Calculated properties

We ran HSE03 on a (100)-oriented surface of RhCs$_2$F$_4$Cl$_2$ in #139 (slab thickness = 6.9 Å) and found that its ionisation energy is 7.42 eV.